Calculated properties

- non-crystalline TiSi₂O₆, reaction Ti-O + NH3 → Ti-NH2 + H-O of one molecule with one Ti-O bond, one scissile bond of 1.82 Å selected for a low-lying transition state, with 4 O around the target Ti and 2 Ti around the leaving O, whose other bond is at 131° to it: rev-vdW-DF2 on r2SCAN+rVV10 geometries (remark: the same calculation in r2SCAN+rVV10 missed its lab check on reaction energies; a learned potential made the glass; other bonds change too; the search is unsure in glasses with a metal) ΔE_rxn (vs. free molecule + empty glass, negative = favourable) -0.11 eV